Within LAK, a free-standing 2D crystal of GeSb2Te4 (remark: doubtful) is found to have an ionization energy of 4.95 eV.